Calculated properties

In2MnO6Sn (R-3), neutral vacancy on the indium sublattice, 30 atoms/cell by N12 (remark: not the ground state) -> N(E) within ~0.4 eV of EF 0.073 states/eV per atom, spin polarization ratio near the Fermi energy 85.66 %, total magnetic moment per cell 12 Bohr magnetons, largest on-site spin moment 4.460 Bohr magnetons
Ba2Br6Sr (P31m) by HSE06 -> theoretical widest DOS gap near the Fermi level EF 4.810 eV, theoretical gap between the highest occupied and lowest unoccupied levels 4.810 eV
Cu3Ge2Sc3Si (10-10) surface (P-62m), 16.7-Å-thick slab by r2SCAN -> surface formation energy 1.8 J m⁻²
CaRhBi2 (P4/nmm), (100) surface, 9.0 Å film by r2SCAN -> N(E) within ~0.2 eV of EF 0.309 states/eV per atom
Cu3InSe4 (I-42m) by PBEsol -> c33 82.00 GPa, c44 23.03 GPa, Hill-averaged Poisson ratio 0.395, longitudinal sound velocity vl (polycrystalline) 3.970 km s⁻¹, transverse wave speed cT in a polycrystalline solid 1.651 km s⁻¹, elastic Debye temperature θD 199.3 K
Hf3S2SeTe3 (R3), atomically thin sheet, 4 monolayers by HSEsol -> EA 4.7 eV
N8NbO4Si7 (P1), distant pair by PBEsol -> total magnetic moment per cell 2 Bohr magnetons, largest on-site spin moment 0.452 Bohr magnetons, pair interaction energy (negative = attractive) -0.406 eV
Ca3Ga3Ge2Rh (10-10) surface (P-62m), 5.9-Å-thick slab by BEEF-vdW -> workfunction 3.6 eV
MoN (P31c), sodium-for-molybdenum substitution (site 1 of 2), on 1 of 16 sublattice sites by r2SCAN -> N(E) within ~0.4 eV of EF 0.392 states/eV per atom
AgCaCuSi2 (100) surface (I-4m2), 8.2-Å-thick slab by LDA (remark: doubtful: it includes the strain energy of another functional's geometry) -> surface formation energy 1.3 J m⁻²
RbKAu2S2 (Amm2), As substituting for S (6-fold site), 1 in 8 by r2SCAN -> energy of substitution 1.6 eV
LaAg2Al3 (P6/mmm), neutral Al interstitial, 36-atom cell by r²SCAN+SOC -> N(E) within ~0.4 eV of EF 0.335 states/eV per atom
Ge2NiTi (100) surface (P4/nmm), 3.7-Å-thick slab by PBEsol -> N(E) within ~0.2 eV of EF 0.972 states/eV per atom
Sb6Ti6Zr (10-11) surface (P6/mmm), 8.6-Å-thick slab by HSE06 (remark: doubtful: it includes the strain energy of another functional's geometry) -> surface formation energy 1.3 J m⁻²
PdScY (Pnma), gold-for-palladium substitution, on 1 of 8 sublattice sites by OFR2 -> N(E) within ~0.4 eV of EF 1.056 states/eV per atom
Al2Fe3Si3 (P-1), tin-for-silicon substitution (6-fold site), on 1 of 12 sublattice sites by HSE06 -> energy of substitution 1.8 eV
URuB4 (Cmmm), (010) surface, 9.3 Å film by r²SCAN+rVV10 -> workfunction 3.2 eV
NbP2 (110) surface (C2/m), 9.0-Å-thick slab by HSE03 -> workfunction 5.1 eV
S2SnZn (P6_3mc), atomically thin sheet, 2 monolayers by rVV10 -> energy of cleavage 1.0 J m⁻²
Al5AsPSb3 (Imm2) by PET-OMAD-S (machine-learned potential) -> heat of formation -0.2 eV per atom
Ir2CoAl, (11-20) film, about 8 Å thick by r2SCAN -> total magnetic moment per atom 0.5 μ_B/atom
FeMg3O4 (Pm-3m) by mBEEF -> volume per atom 9 Å3/atom
In2GaAlS6 (C2/c) by HSE03 -> theoretical electronic band gap 2.1 eV
InY4Zn3 (R-3m), neutral vacancy on the zinc sublattice (8-fold site), 32-atom cell, μi = μi(pure element) by PBEsol -> defect formation enthalpy ΔHf 1.5 eV
Ag3Au (010) surface (C2/m), 4.3-Å-thick slab by r2SCAN -> surface formation energy 1.1 J m⁻²
AlPt5 (110) surface (P4/mmm), 3.9-Å-thick slab by r²SCAN+SOC (remark: doubtful: it includes the strain energy of another functional's geometry) -> surface formation energy 2.0 J m⁻²
OSeTe (P2_1/m), phosphorus-for-selenium substitution, on 1 of 8 sublattice sites by mTASK -> total magnetic moment per cell 0.997 Bohr magnetons, largest on-site spin moment 0.405 Bohr magnetons
CoPdTiZr, (110) slab, thickness t ≈ 8 Å (ordered-cell indices), Ni substitution at the outermost Co sites by PBEsol -> N(E) within ~0.2 eV of EF 0.980 states/eV per atom
As4BeSn2Zn (100) surface (I-4), 14.3-Å-thick slab by PBEsol+D3(BJ) -> theoretical smallest valence-to-conduction band gap at the same k-point 0.954 eV
Ba2GaPd4Sb3 (P-4m2), neutral vacancy on the barium sublattice, 30 atoms/cell by r2SCAN -> N(E) within ~0.4 eV of EF 0.521 states/eV per atom
BeCdHgTe3 (Cm), neutral vacancy on the mercury sublattice, 36-atom cell, μi = μi(pure element) by PBEsol (remark: doubtful) -> defect formation enthalpy ΔHf 1.6 eV
Ge2Si5Sn (P-42m) by PBEsol -> c44 61.72 GPa, Hill-averaged Poisson ratio 0.232, empirically predicted hardness HV 7.667 GPa, longitudinal sound velocity vl (polycrystalline) 6.212 km s⁻¹, transverse wave speed cT in a polycrystalline solid 3.670 km s⁻¹, elastic Debye temperature θD 430.3 K